DFT results

Cd3Zn4S5Se2 [R3m] / HSE06 hybrid DFT / computed minimum vertical band gap: 1.682 eV
Mn-Ga compound Mn3Ga4 [Immm] / DFT (PBEsol) / density of electronic states g(E) within roughly 0.2 eV on either side of the Fermi level: 0.682 states/eV per atom / DOS spin polarization near EF: -25.96 % / largest local spin magnetic moment μ_spin: 2.832 μB
GaCuSiTe4 [I-4], on the lattice of CuInSiTe4 / r2SCAN meta-GGA / effective mass of electrons: 0.23 m_e
ordered W0.5Mo0.5S0.5Se1.5 [Pm], -0.8% uniaxial strain along [010] / mBJ / hole effective mass (harmonic mean over directions): 0.930 m_e
AlNiAsSe [R3m], on the lattice of ZnAlAsSe / HISS (remark: doubtful) / total magnetic moment per atom: 0.4 μB per atom
Ti-Fe-Pd compound Ti3Fe2Pd [P4/mmm] / DFT (PBEsol) / compression modulus: 193 GPa
Cr6In6P2N [C2/m] / r2SCAN meta-GGA / total magnetic moment per atom: 1.2 μB per atom
ScAu6Zn [C2/m], C2/m order / HSE06 hybrid DFT / density of electronic states g(E) within roughly 0.4 eV on either side of the Fermi level: 0.339 states/eV per atom